Simulation summary

When gaseous SiCl(OH)3 is calculated with ωB97X-D3(BJ), the dipole moment is 0.68 D.

When pseudomorphic V/TiN(100) with a clean substrate surface (2 atomic layers) is calculated with r2SCAN+rVV10, the work function is 3.88 eV, the shortest distance from the first layer to substrate N is 1.97 Å, the Bader charge per atom of the first layer is 0.20 e, the magnitude of the top layer's Hirshfeld spin moment per atom is 0.87 μB and the top layer's d-band centre relative to the Fermi level is 0.74 eV.

We ran ωB97M-V/SMD//B3LYP-D4 with 12 explicit outer waters plus a DLPNO-CCSD(T) correction found without them on the aqueous-phase complexation reaction Ti(OH)4(H2O)2 + C2H2O4 ⇌ Ti(C2O4)(OH)2(H2O)2 + 2 H2O (ligand, in any protonation state: oxalate) (remark: not checked against measurements, and ωB97M-V/SMD's mean absolute error on binding constants is 1.8 log units) and found that its log10 of the equilibrium constant at 25 °C is 14.3.

We ran LDA on r2SCAN+rVV10 geometries on a polar o-phase (Pca21) Hf0.5Zr0.5O2 (111) film with 2 layers of metal ions and vacuum on both sides (adsorbate-free, polar along c, Hf and Zr ordered in alternate layers) (remark: not checked against measurements) and found that its energy of the crystal that it was cut from relative to the bulk monoclinic (P21/c) phase is 43.3 meV per cation and its vacuum level at the polarization's positive face minus that at its negative face is -0.70 eV.

When gaseous Si(NCO)⁻ (anion of: (isocyanato)silicon) is calculated with ωB97M-V//ωB97X-D3(BJ), the ground-state spin multiplicity is 3.

We ran r2SCAN on r2SCAN+rVV10 geometries on an O atom (in C2H6HfO2; bonded to C and Hf; accepting an H bond from O; one of 2 alike) of the adsorbed product of the step O-H* + O-Hf(OMe)3* → (O)2Hf(OMe)2* + MeOH (earlier: Hf(OMe)4 monomer binds at O-H and loses OMe as MeOH) on amorphous SiO2 surface at a coverage of 4.1 OH per nm² (0.69 nm⁻² coverage) (remark: one small patch, and a learned potential made the glass; the surface is metastable, as it has a lower form; the product may have lower forms) and found that its Bader charge of O (ground state) is -1.24 e, its Bader charge of O (with the core hole, counting its charge) is -0.71 e and its adsorbate's gain of Bader electrons with the core hole (which overstates the charge transfer) is 0.19.

We ran B3LYP-D4/C-PCM on the first transition state in the aqueous cleavage of the Si-O bond of Si(OSiH3)2F-OSiH3 (a cluster model of SiO2) by HF with acetic acid (3 further explicit waters, etchant at 1 mol/L, its parts already together, associative path; at this point: Si-F forms) and found that its Si-O distance (bond to the leaving group) is 1.626 Å, its magnitude of the imaginary frequency is 134 cm-1, its Si-F distance (forming bond) is 2.163 Å and its angle between the forming bond and the bond to the leaving group is 81 degrees.

When gaseous W(CO)5(N2)⁻ (doublet, in loosely held pieces, anion of: pentacarbonyl(dinitrogen)tungsten) is calculated with ωB97X-D3(BJ), the shortest W-C distance is 1.947 Å and the shortest W-N distance is 4.495 Å.